Computed values

brannerite-type MnV2O6 in C2/m
functional: PBEsol
min. Mn–1NN distance: 1.980 Å
d_max from Mn to its first coordination shell: 2.175 Å

CrMn2ScN in P4/mmm
functional: PET-OMat-S (machine-learned potential)
elastic stiffness c44: 66.98 GPa
VRH Poisson's ratio: 0.294
polycrystalline longitudinal sound velocity: 6.251 km/s
polycrystalline transverse sound velocity: 3.374 km/s
ΘD (elastic): 492.9 K